Computed values

We ran r2SCAN meta-GGA on the vacancy–Hf complex (V(N)–Hf(Si)) in β-Si3N4 (in its lowest form at each charge) (remark: the supercell may bias an open shell's anisotropy; not checked against measurements) and found that its formation energy sensitivity to equibiaxial tensile strain in the (001) plane for the defect with charge 0, ∂E_form/∂ε is -167 meV/%, its strain derivative of the defect formation energy for uniaxial stress along [100] (tensile strain positive), charge state 0, minimum over defect orientations is -60 meV/% and its maximum ∂E_form/∂ε over orientations, uniaxial tension along [100] with lateral relaxation, charge state 0 is -32 meV/%. We ran DD-PBE0 on HSE06 geometries on Zn on Al's site next to a vacancy of N in wurtzite AlN [P63mc] (charge +1, spin 1/2, about Cs symmetry) and found that its spin population summed over all Al atoms is 0.59 electrons, its spin population summed over all N atoms is 0.28 electrons and its spin population summed over all Zn atoms is 0.12 electrons. When a Si atom (in Cl2Si; bonded to 2 Cl, and to 2 O of the surface) of the adsorbed product of the step SiCl3* → SiCl2* + Cl* (earlier: Si2Cl6 dissociates at its bond to SiCl3; SiCl3 = trichlorosilyl) on clean (-111)-oriented monoclinic ZrO2 surface (coverage 0.75 per nm²) is calculated with r2SCAN ΔSCF on r2SCAN+rVV10 geometries (remark: its lab check passed, but had no case like this; the product may have lower forms), the BE(Si 2p3/2) relative to E_vac of the surface prior to adsorption (single-line experimental calibration) is 107.24 eV. When HfS2 (P-3m1) with Ta replacing 11.1% of the Hf atoms, i.e. 1.7×10²¹ Ta atoms per cm³ (bulk layered crystal, periodic array of neutral dopants, at the undoped r2SCAN+rVV10 lattice, no spin-orbit coupling) is calculated with r2SCAN on r2SCAN+rVV10 geometries (remark: the same calculation in HSE06 missed its lab check), the calculated band-gap change ΔEg for jellium electron doping of the pure host to the same carrier concentration is 0.029 eV, the conductivity effective mass of the undoped host with an equal electron concentration in jellium is 0.720 m0 and the unscreened plasma energy Ep of the undoped host with an equal conduction-electron density on a uniform positive background is 1.78 eV. When the dissociation of adsorbed Al(CH3)3 into adsorbed Al(CH3)2 and CH3 on Al-terminated Al3Ti(110) with 15.0 preadsorbed F atoms per nm² (1.4 nm² cell) is calculated with rev-vdW-DF2 (remark: this method missed its lab check on clean surfaces' barriers; the surface itself rearranges; the layer has a lower arrangement that the search missed; the saddle has no imaginary mode on a rigid slab; may include a further rebuilding of the surface; the saddle is mainly another motion than the bond's breaking), the activation energy (Ea) relative to the adsorbed reactant state is 0.61 eV. We ran DD-r2SCAN on the Sn–C complex (Sn(Hf)–C(O)) in monoclinic HfO2 [P21/c] (on the O site with 3 Hf neighbours at a mean 2.08 Å, net spin 2 μB at charge 0 and 1 μB at charge -1, in a metastable form at charge -1) (remark: one charge is never the lowest (negative U); the spin is unsure; such values missed their lab check) and found that its emission FWHM at 0 K for electron capture in charge state 0 is 0.53 eV. We ran r2SCAN+rVV10 on rescaled rev-vdW-DF2 geometries on Mo_Al in NiAl(100) (Al-terminated, top-plane site) (remark: the same calculation in rev-vdW-DF2 missed its lab check on pure metals) and found that its segregation energy ΔE_seg referenced to a like site 5.7 Å beneath the surface (negative values favour this site) is -0.41 eV. When the reaction N2H4* → 2 NH2* on Ru(10-15) precovered with 2.4 Me-amd per nm² (1.69 nm² cell, Me-amd: N,N'-dimethylacetamidinate) is calculated with RPBE//rev-vdW-DF2 (remark: the clean surface's cell may differ in width), the ETS(covered) − ETS(clean), both relative to the gas phase is 1.03 eV. We ran DD-PBE0 on HSE06 geometries on Hf on Si's site next to Mg on Si's site in α-quartz SiO2 [P3221] (charge -1, spin 1/2, about C1 symmetry, nucleus: Si with 4 O at 1.61 to 1.62 Å, 3.14 Å from the atom with the most spin) (remark: HSE06, which gave the structure, may spread the hole too far) and found that its Voronoi atomic spin population ρ is 0.000 electrons. We ran r2SCAN on PBEsol geometries on randomly located boron interstitial defects (B_i) in CuAl2 [I4/mcm] (6.2 per 100 lattice sites) (remark: the interstitials may not be on their most stable site) and found that its rough proportion of the projected density of states (PDOS) at the Fermi energy due to copper is 52 %, its rough proportion of the projected density of states (PDOS) at the Fermi energy due to aluminum is 41 % and its rough proportion of the projected density of states (PDOS) at the Fermi energy due to boron is 7 %. We ran HISS on an O vacancy near the interface of amorphous SiO2 on monolayer MoS2 (3.5 Å into the amorphous SiO2 from interface 2, at a site bonded to 2 Si) (remark: one site in one model; a metastable level in HSE06; includes a wider rearrangement of the stack; not converged with the cell's size; the same calculation in HSE06 missed its lab check) and found that its (+2/+1) charge transition level above the VBM of monolayer MoS2 is 0.81 eV. We ran ωB97M-V//ωB97X-D3(BJ) on the gas-phase dissociative ionization e⁻ + TaCl3(OiPr)2 → TaCl3(OiPr)⁺ + OiPr + 2 e⁻ (remark: not checked against measurements) and found that its Eth (thermochemical, 0 K) is 10.61 eV. We ran r2SCAN meta-GGA on Ti substituted at the Ta position in non-crystalline Ta39Al14N47 (mean over sites) (remark: not checked against measurements; a learned potential made the glass; sites were chosen for an easy hop of the host's atom) and found that its dopant–vacancy pair binding energy, adjacent Ta vacancy, positive if attractive is -0.22 eV, its vacancy exchange barrier with a neighboring Ta vacancy is 0.99 eV and its vacancy-hop activation energy relative to Ta self-diffusion (migration barrier difference minus binding energy) is -0.26 eV. When a surface Ga atom (bonded to 3 As, and to O of the adsorbate; 0.5 Å below the adsorbate-free surface's top heavy atom) beside intact adsorbed H2O on clean GaAs(110) slab (coverage 0.74 per nm²) is calculated with r2SCAN ΔSCF on r2SCAN+rVV10 geometries (remark: its lab check passed, but had no case like this; its calibration, in a metal, may not carry over), the BE(Ga 2p3/2) relative to E_vac of the surface prior to adsorption (single-line experimental calibration) is 1122.03 eV. When the decomposition of adsorbed Rh(Me-amd)(CO)2 into Rh(CH3NC(CH3)NCH2)(CO)2* plus H* on rhodium ((111) facet) preloaded with 23.5 B per square nanometre (1.57 nm² cell, Me-amd: N,N'-dimethylacetamidinate) is calculated with rev-vdW-DF2 (remark: this method missed its lab check on clean surfaces' barriers; the layer has a lower arrangement that the search missed; the surface itself rearranges; the search may have missed a lower arrangement of the layer), the Ea,app (from the gas-phase reactant) is -2.46 eV. When the reaction Ti(N(CH3)2)3(Cp)* → Ti(cyclo[CCHCHCHCH])(N(CH3)2)3* + H* on Si-terminated TiSi(210) (axes b < c < a) is calculated with harmonic transition-state theory on optB88-vdW//rev-vdW-DF2 (remark: the same calculation in rev-vdW-DF2 missed its lab check on barriers; an adsorbate's ring lies on the surface, and has nearly left its metal; the barrier may be too low, as DFT didn't follow the whole path), the log10 kb (s⁻¹ per site, unit coverages) at 300 °C is 0.5. When interstitial H in amorphous In-Ga-Zn oxide (In:Ga:Zn = 3:2:1) (mean over samples, Fermi level at the conduction band minimum, against ½H2) is calculated with r2SCAN meta-GGA (remark: a learned potential made the glass; the activation energy is too high, to judge by measurements), the formation plus migration energy for long-range diffusion, from the lowest-energy site, charge state +1 is -0.07 eV. We ran r2SCAN+rVV10//rev-vdW-DF2 on the bond scission of adsorbed Mo(CO)5 that gives Mo(CO)4* and CO* on the Si-terminated (110) surface of Mo5Si3 (remark: the same calculation in rev-vdW-DF2 missed its lab check; a ligand is bound by another atom than usual) and found that its activation energy (Ea) relative to the adsorbed reactant state is 0.81 eV. We ran PBEsol on r2SCAN geometries on vacancy-assisted Pt migration in Ni2Si [Pnma] (on Ni's site, paired with a vacancy of Ni, axes b < a < c) (remark: not checked against measurements) and found that its Eb(solute–vacancy), with Eb > 0 for attraction is 0.19 eV. When Y solute in MoC [P-6m2] (rich limits set by the pure elements or spontaneous vacancies, ignoring other compounds) is calculated with PBEsol on r2SCAN geometries (remark: the same calculation in r2SCAN missed its lab check), the equilibrium Ea for Mo-vacancy-assisted diffusion from the ground-state site, Mo-rich is 8.71 eV and the equilibrium activation energy for diffusion by the Mo vacancy mechanism, relative to its most stable site (C-rich limit) is 8.26 eV. We ran HSE06 on r2SCAN geometries on an O atom (bonded to 2 In and 1 Zn; 3.55 Å from the defect) at interstitial H (charge +1; as a hydroxyl; nearest metals Ga at 2.4 Å, Zn at 2.4 Å, Zn at 2.7 Å, In at 3.0 Å and In at 3.2 Å) in amorphous In-Ga-Zn-O (In:Ga:Zn = 3:1:1) (remark: such values missed their lab check; a learned potential made the glass; the sign means little, as η is near 1) and found that its C_Q(¹⁷O) is 5.01 MHz. When Sn diffusion along the coincidence interface of Cu(111) with β-Si3N4(0001) (matched at 9:1 surface cells, rotated by 0°, Si3N4 strained by -0.3% and -0.3%) is calculated with r2SCAN meta-GGA (remark: this method missed its lab check; an idealized interface), the relative stability of substitutional Sn (energy above the lowest-energy Sn state there) is 0.00 eV, the energy of the Sn–vacancy pair on the Cu lattice sites above the Sn ground-state configuration there is 0.26 eV and the relative energy of the Sn interstitial or interstitialcy, referenced to the most stable Sn state there is 0.64 eV. When a Ga atom (neighbours O at 1.81, 1.83, 1.90 and 1.98 Å; nearest metal Ga at 3.16 Å; 3.32 Å from the defect) at an O vacancy (charge +2; the missing O was bonded to 3 Ga; nearest metals Ga at 1.8 Å, Ga at 2.4 Å, Ga at 2.6 Å, Ga at 2.9 Å and Ga at 3.3 Å) in amorphous Ga-Zn oxide (Ga:Zn = 5:1) is calculated with r2SCAN meta-GGA (remark: such values missed their lab check; a learned potential made the glass; includes a lasting rearrangement of the glass), the ⁷¹Ga quadrupole coupling C_Q (eQV_zz/h) is 18.9 MHz and the η (EFG) is 0.83. We ran LAK ΔSCF on r2SCAN geometries on the O atom (of those within 4 Å) whose 1s level changes most at interstitial H (charge -1) in a-In2O3 (remark: not checked against measurements; a learned potential made the glass; some sites aren't minima in HSE06; some sites include a lasting rearrangement of the glass; most sites probably have a lower form) and found that its dispersion (1 s.d.) of oxygen 1s core-level shifts among 28 sites is 0.30 eV. We ran r2SCAN meta-GGA on interstitial O in amorphous In-Ga-Zn-O with an In:Ga:Zn atomic ratio of 5:1:3 (charge -2, as an oxide ion, with O bonded to Zn at 1.93 Å, In at 2.06 Å, In at 2.10 Å) (remark: a learned potential made the glass) and found that its highest harmonic vibrational frequency of the defect atoms (host fixed) is 593 cm^-1 and its Bader partial charge on that oxygen is -1.28 e. We ran r2SCAN meta-GGA on an In atom (with a share of the trapped electrons; neighbours O at 2.17, 2.20, 2.23 and 2.44 Å; nearest metal In at 2.83 Å; 1.68 Å from the defect) at an O vacancy (charge 0; the missing O was bonded to 2 In and 1 Ga; nearest metals In at 1.7 Å, In at 1.9 Å, Ga at 2.0 Å, In at 3.6 Å and In at 3.8 Å) in amorphous oxide of In and Ga in the atomic ratio 2:1 (remark: a learned potential made the glass) and found that its additional s electron count in the atom's sphere compared with its defect-free value is 0.14. When a Zn atom (bonded to 4 O; 3.17 Å from the defect) at an O vacancy (charge +2; the missing O was bonded to 2 In and 2 Zn; nearest metals Zn at 2.1 Å, In at 2.2 Å, In at 2.3 Å, Zn at 2.4 Å and Zn at 3.2 Å) in amorphous In-Ga-Zn-O (In:Ga:Zn = 5:1:6) is calculated with r2SCAN meta-GGA (remark: such values missed their lab check; a learned potential made the glass; the sign means little, as η is near 1), the QCC C_Q for Zn-67 is -27.2 MHz and the η (EFG) is 0.96. When Zn on Pd's site in amorphous Pd80Si20 (mean over sites) is calculated with RPBE on r2SCAN geometries (remark: the same calculation in r2SCAN missed its lab check; a learned potential made the glass; some hops end in hardly any well; only 2 sites gave a value; sites were chosen for an easy hop of the host's atom), the vacancy-hop activation energy relative to Pd self-diffusion (migration barrier difference minus binding energy) is -0.18 eV. When one impact of a neutral 25 eV Ar atom on a-Al2O3 with F (reconstructed) (incident along the normal, on a line that passes 1.32 Å from F 0.7 Å above the top and 1.45 Å from Al 0.5 Å below the top, slab at 0 K, depths below the host's highest atom, negative above it) is calculated with r2SCAN molecular dynamics (remark: one trajectory, not a mean; a learned potential made the glass), the increase in potential energy at t = 194.5 fs is 9.47 eV. We ran r2SCAN meta-GGA on an O vacancy with added 2 F near the interface of Al-doped HfO2/SiO2 on Si(001) (0.5 Å into the amorphous SiO2 from interface 2, the first interface of SiO2 with HfO2) (remark: one site in one model; not checked against measurements) and found that its binding energy (positive if bound) relative to 2 separate atoms of interstitial F 1.5 Å into the amorphous SiO2 (Fermi level at the VBM of Si) is 2.43 eV, its binding energy (positive if bound) relative to 2 separate atoms of interstitial F 1.5 Å into the amorphous SiO2 (Fermi level at mid-gap of Si) is 1.67 eV and its binding energy (positive if bound) relative to 2 separate atoms of interstitial F 1.5 Å into the amorphous SiO2 (Fermi level at the CBM of Si) is 0.91 eV. We ran ωB97M-V without VV10//ωB97X-D3(BJ) on gaseous TeCl(OtBu) (name: (tert-butoxo)chlorotellurium) (remark: not checked against measurements) and found that its static isotropic electronic polarizability α_iso is 16.1 Å3. We ran r2SCAN+rVV10 on the reaction Ta-O + HBr → Ta-Br + H-O of one molecule with one Ta-O bond in Ta2O5 (amorphous) (at one 2.01 Å bond picked for a low transition state, with the attacked Ta bonded to 5 O, and the leaving O to 3 Ta at angles of 100° and 141° to the bond, with the molecule beside it, before it reacts) (remark: a learned potential made the glass) and found that its separation between the Ta under attack and the departing O is 2.02 Å, its internuclear distance r between the attacked tantalum and the bromine of the attacking molecule is 3.01 Å, its distance between the Br of the molecule and the transferred H is 1.45 Å and its O···H distance (leaving atom to transferred atom) is 2.39 Å.